First-principles data

cubic Mo3Si (trimolybdenum silicide) in #223, freestanding [111]-oriented nanowire, 0.59 nm in diameter,, modeled as a periodic Mo12Si4 cell of 16 atoms by RPBE on rescaled r²SCAN geometries (remark: functionals differ widely on its moments) -> maximum atomic magnetic moment 0.18 μ_B, algebraically smallest magnetic moment on any atom (largest moment defined as positive) -0.18 μ_B, Σμ_i over all atoms in the 16-atom cell 0.06 μ_B
substoichiometric polar Pca2_1 Hf0.5Zr0.5O2 with uncompensated oxygen vacancies occupying 1.56% of the O sublattice, biaxially strained (0%) (111) film, single Hf16Zr16O63 SQS, coherent polarization reversal, O-crossing path through Pbcm (cation planes traversed) by r²SCAN+rVV10 -> V/N_cation at the transition state 32.77 Å^3, calculated energy band gap (at the transition state) 2.16 eV
RhAl in Pm-3m, Ta on Rh's site by RPBE on r²SCAN geometries -> Ta site moment, m(Ta) 0 μ_B
HO2⁻ oxidation of the Si-Si bond in SiH3-SiH3, a cluster model of silicon, in water, 1 explicit waters beyond the reactants, c(etchant) = 1 mol/L, multistep oxidation by DLPNO-CCSD(T)/CBS//B3LYP-D4 plus ωB97M-V/SMD solvation (remark: this method missed its lab check; in ωB97M-V/SMD it lies below a neighboring minimum, so is no barrier from that side; with so few waters the separated reactants lie too high, so the etchant seems too reactive) -> ΔG_TS1 relative to the sum of the isolated reactants (Si–O bond making, T = 25 °C) 29.8 kJ mol⁻¹
amorphous In-Zn mixed oxide with a molar In-to-Zn ratio of 1:1, O atom (bonded to 1 In and 3 Zn; 3.65 Å from the defect) at interstitial H (charge -1; as H on metal; nearest metals Zn at 1.7 Å, Zn at 1.7 Å, Zn at 2.1 Å, In at 3.4 Å and Zn at 3.5 Å) by r²SCAN (remark: such values missed their lab check; a learned potential made the glass; usually not the lowest form at this charge; includes a lasting rearrangement of the glass) -> ¹⁷O quadrupolar coupling constant C_Q 1.70 MHz, quadrupolar asymmetry parameter ηQ 0.77
reaction NiCp2* → Ni(cyclo[CCHCHCHCH])(Cp)* + H* on Ni/Si-terminated NiSi(111) precovered with 7.8 Ni per nm², surface cell area 1.54 nm² by RPBE//rev-vdW-DF2 (remark: an adsorbate's ring lies on the surface, and has nearly left its metal; the barrier may be far too high, as the path may not begin at the reactant's lowest pose) -> energy barrier for the surface reaction from the adsorbed initial state 0.95 eV
N vacancy near the interface of a SiO2 layer on the polar faces of GaN, 5.9 Å into the GaN from interface 2 (N-face (000-1) GaN against SiO2), site bonded to 4 Ga by TASK (remark: one site in one model; not converged with the cell's size; the same calculation in HSE06 missed its lab check) -> Fermi level position above the GaN VBM where the stable charge state changes between +3 and +1 0.03 eV
wurtzite Al0.67Sc0.33N(0001) film sandwiched between two W(110) electrodes under short-circuit boundary conditions, 8 cation planes thick, ordered alloy with zigzag chains of the rarer cation, bcc W strained to fit the film, abrupt single-domain model, polarized from bottom to top, with one N moved from the film's outermost layer into the electrode at the top interface, one per 83 Å², neutral cell by RPBE on r²SCAN+rVV10 geometries (remark: not checked against measurements) -> film-to-electrode N transfer energy ΔE 2.27 eV
β-Si3N4 in P63/m, vanadium (V, which isn't a vacancy) on Si's site, charge -1, spin 1, about Cs symmetry, nucleus: V with 4 N at 1.88 to 1.94 Å, part of the defect and with the most spin by DD-PBE0 on HSE06 geometries -> N↑ − N↓ in the atom's Voronoi cell 1.810 electrons
cubic Al3Sc (scandium trialuminide) in #221, isolated 3.07 nm thick (111) slab, thickness: 13 atomic layers, top-side adsorbate: ordered O at 3.5 atoms/nm², temperature: 300 K, transport direction: [10-1] by PBEsol on rescaled r²SCAN geometries (remark: not checked against measurements) -> ballistic conductance per unit width at E − EF = -0.2 eV 15.7 G₀/nm, ballistic conductance per unit width at E − EF = -0.1 eV 15.0 G₀/nm, ballistic conductance per unit width at E − EF = +0.1 eV 14.1 G₀/nm, ballistic conductance per unit width at E − EF = +0.2 eV 14.5 G₀/nm
B_Si–H complex near the SiO2/Si(001) interface (model 2), in the silicon, 8.0 Å away from interface 1 by HSE06 (remark: one site in one model; not checked against measurements) -> energy released on trapping interstitial hydrogen from 7.0 Å inside the silicon (positive if bound, Fermi energy at the silicon valence band top) 0.85 eV, binding energy relative to interstitial H at a depth of 7.0 Å in the Si (positive if bound) with the Fermi level at Si midgap 0.85 eV, energy gained on trapping H from an interstitial site 7.0 Å deep in the Si with EF at the bottom of the Si conduction band 0.13 eV
α-cristobalite SiO2(101) slab bearing 4.9 single silanols (≡Si-OH) per square nanometer of surface, band of the Si-O stretch of OH bonded to Si (mixed with the bend of OH bonded to Si; motion of the slab's own bonds; the lower in wavenumber of 2 such; one mode per cell) at the reacting site after the step O-H* + HfCp2Cl2 → O-Hf(C5H5)2Cl* + HCl, cell area 1.6 nm² by PBEsol (remark: such values missed their lab check in r2SCAN+rVV10; the product may have lower forms) -> harmonic vibrational frequency 871 cm^-1